With HISS, we obtain for oxygen-site nitrogen in rutile SnO2 (space group P42/mnm, No. 136) (μ_tot(q = +4) = 1 μB, μ_tot(q = +3) = 2 μB, q = +3 in a metastable atomic configuration) (remark: it has rearranged away from the named sites; the same atoms are lower as another defect; one charge is never the lowest (negative U); this method missed its lab check) a (+3/+4) charge transition level above the VBM of 3.07 eV and a (+3/+4) charge transition level below the CBM of 0.98 eV.

With rev-vdW-DF2, we obtain for niobium adatom on a free-standing trigonal-prismatic (2H) WSe2 monolayer (remark: the same atoms are lower as another defect; such values missed their lab check) a (+1/+2) charge transition level above the VBM of -0.55 eV, a (+1/+2) charge transition level below the CBM of 2.15 eV, a vacuum-aligned ε(+2/+1) of -5.87 eV, a (0/+1) charge transition level above the VBM of 0.47 eV, a (0/+1) charge transition level below the CBM of 1.13 eV and a vacuum-aligned ε(+1/0) of -4.85 eV.

With r2SCAN meta-GGA, we obtain for a sulfur substitutional paired with a selenium substitutional in c-Si (charge-state-specific ground-state geometry) a (0/+1) charge transition level above the VBM of 0.68 eV, a linear pressure coefficient of ε(+1/0) − E_VBM of -11 meV/GPa and a pressure coefficient of the (+1/0) transition level relative to the conduction band, as depth below the CBM of -7 meV/GPa.

With r2SCAN+rVV10 + spin-orbit coupling, we obtain for a vacancy of Pt beside an adatom of H in free-standing monolayer 1T-PtSe2 (remark: depends on the cell's size; the same atoms are lower as another defect; such values missed their lab check) a (-1/0) charge transition level above the VBM of 1.07 eV, a (-1/0) charge transition level below the CBM of 0.32 eV and a vacuum-aligned ε(0/-1) of -4.68 eV.

Calculations on niobium-site erbium in B-Nb2O5 (space group C2/c, No. 15) with HSE06 hybrid DFT (remark: the host's gap is unsure; 4f levels left out) yield a (-2/0) charge transition level above the VBM of 1.55 eV and a (-2/0) charge transition level below the CBM of 2.54 eV.

Calculations on Fe on Zr's site in free-standing monolayer 1T-ZrSe2 with r2SCAN+rVV10 (remark: such values missed their lab check) yield a (-2/-1) charge transition level above the VBM of 1.05 eV, a (-2/-1) charge transition level below the CBM of -0.21 eV and a vacuum-aligned ε(-1/-2) of -4.94 eV.

Calculations on interstitial Ag in alpha-Al2O3 (space group R-3c) (net spin 1 μB at charge 0 and 0 μB at charge -1, in a metastable form at charge 0) with DD-r2SCAN (remark: one charge is never the lowest (negative U)) yield a (-1/0) charge transition level above the VBM of 7.43 eV and a (-1/0) charge transition level below the CBM of 2.72 eV.

Calculations on interstitial H in rhombohedral LaAlO3 (space group R-3c) (net spin 1 μB at charge 0 and 0 μB at charge -1) with r2SCAN meta-GGA (remark: one charge is never the lowest (negative U); this method missed its lab check) yield a (-1/0) charge transition level above the VBM of 2.50 eV and a (-1/0) charge transition level below the CBM of 1.89 eV.

With HSE06 hybrid DFT, we obtain for zirconium-site aluminum in ordered Hf0.5Zr0.5O2 (space group Pc, No. 7) (total spin moment of 1 μB in the 0 charge state and 0 μB in the -1 charge state) (remark: the same atoms are lower as another defect) a (-1/0) charge transition level above the VBM of 1.03 eV and a (-1/0) charge transition level below the CBM of 4.59 eV.

With G0W0 from r2SCAN + r2SCAN+rVV10 relaxation energies, we obtain for interstitial Al in Mg3CdTe4 (space group P-43m) (an ordered alloy) (remark: a lower state may be missing; spin-orbit coupling matters here, and is left out; an unsure finite-size correction; the host's gap may be too narrow; not converged with the cell's size; not checked against measurements) a (+1/+3) charge transition level above the VBM of 1.36 eV.

Calculations on an excess Ir atom in non-crystalline La2O3 (averaged over cells with only the lowest-energy site of each counted) with HSE06 on r2SCAN geometries (remark: not checked against measurements; a learned potential made the glass; charge or spin leaves the guest in some cells; an electronic state is unsure) yield a (-1/0) charge transition level above the VBM of 3.29 eV.

With HSE06 hybrid DFT, we obtain for tungsten-site rhodium in WO3 (space group P21/c, No. 14) (remark: less sure for a partly filled d or f shell; a charge may not be stable; the host's gap is unsure) a (-2/-1) charge transition level above the VBM of 1.74 eV, a (-2/-1) charge transition level below the CBM of 1.43 eV, a (-3/-2) charge transition level above the VBM of 1.79 eV and a (-3/-2) charge transition level below the CBM of 1.37 eV.